VAu2 (Cmcm) was studied in revPBE, where its μ_spin(V) equals 2.05 μB.